Computed values

Task: estimate the DFT-PBEsol result for a (110) film of CoFe (about 8 Å thick, with Pt for the outermost Fe).
Answer: mean nearest-neighbor separation 2.413 Å, distance between the outermost atomic planes 6.125 Å and distance from a substituted site to the nearest host atom in the film 2.423 Å

Task: estimate the DFT-r2SCAN result for the neutral nitrogen interstitial in AgZn₅Ga₄ [R3̄m, rhombohedral] (40-atom host supercell, chemical potentials taken from the elemental phases).
Answer: defect formation enthalpy ΔHf 0.90 eV

Task: estimate the HISS result for Cs₃F₂Cl [P3̄m1, trigonal].
Answer: calculated direct band gap 6.938 eV

Task: estimate the EAM (force field) result for TiCu4 [I4/m].
Answer: elastic stiffness constant C11 112.3 GPa, elastic stiffness constant C12 55.84 GPa, elastic stiffness constant C13 56.01 GPa, elastic stiffness constant C33 75.67 GPa and elastic stiffness constant C44 41.02 GPa

Q: What does DFT-r2SCAN give for the (100) surface of Y2ZrP3 [I4/mmm] (3.9 Å film)?
A: The mean density of states in a window of roughly ±0.2 eV centred on EF is 0.289 states/eV per atom.

Task: estimate the rVV10 result for a two-dimensional crystal of IrCo₃Te₈ [C2/m, monoclinic] (1 ML).
Answer: cleavage energy Ecl 0.77 J/m^2

Task: estimate the BLYP result for a thallium-for-cadmium substitution in cadmium indate (CdIn₂O₄) [I4₁/amd, tetragonal] (1 in every 4 substituted) (remark: doubtful: it includes the strain energy of another functional's geometry).
Answer: energy of substitution 1.25 eV

Q: What does DFT-PBEsol give for Ni₃Pd₃C₂ [C2, monoclinic]?
A: The mean density of states in a window of roughly ±0.4 eV centred on EF is 0.517 states/eV per atom and the formation energy referenced to the R3̄c phases of Ni₃C and Pd₃C is 44.64 meV/atom.

Q: What does DFT-r2SCAN give for the (100) facet of IrPt₃ [P4/nmm, tetragonal] (4.1-Å-thick slab)?
A: The calculated band-gap energy is 0.00 eV.

Q: What does SevenNet-l3i5 (machine-learned potential) give for the (101) surface of Co2TlSe2 [I4/mmm] (7.3 Å film)?
A: The surface energy is 0.26 J/m^2.

Q: What does DFT-PBEsol give for the (110) facet of TiVRuSn [F4̄3m, cubic] (4.4-Å-thick slab)?
A: The E_vac − EF is 4.24 eV.

Q: What does r2SCAN+D3(BJ) give for a neutral Al-on-Ag antisite (site 1 of 3) in Au2Ag5Al [Pbam] (32-atom cell)?
A: The mean density of states in a window of roughly ±0.4 eV centred on EF is 0.270 states/eV per atom.

Q: What does DFT-PBEsol give for a chromium-for-molybdenum substitution in V₅MoFe₂ [I4/mmm, tetragonal] (1 in every 4 substituted)?
A: The mean density of states in a window of roughly ±0.4 eV centred on EF is 0.800 states/eV per atom.

Task: estimate the DFT (LDA) result for SrMgZn2Ge2 [P-3m1] (remark: doubtful: it includes the strain energy of another functional's geometry).
Answer: E_f -0.34 eV/atom

Task: estimate the AM05 result for the (100) surface of Ba2O [P4/nmm] (5.1 Å film).
Answer: mean density of states in a window of roughly ±0.2 eV centred on EF 0.489 states/eV per atom

Q: What does MACE-MPA-0 (machine-learned potential) give for Sc4CuAg3O8 [R-3m]?
A: The E_f is -2.42 eV/atom.